Calculated properties

PBEsol predicts that B4 Hf1 Ti1 (space group P6/mmm) (ε = +3.6% along [0001], all other strain components zero) has a density of electronic states g(E) within roughly 0.2 eV on either side of the Fermi level of 0.118 states/eV per atom, an energy relative to the unstrained structure of 15.96 meV atom⁻¹ and a uniaxial stress (tension positive) of 15.38 GPa. PBEsol predicts that Y2ScInN4 (space group C2/m) (-2.4% uniaxial strain along [001]) has an energy relative to the unstrained structure of 6.538 meV atom⁻¹ and a uniaxial stress (tension positive) of -6.694 GPa.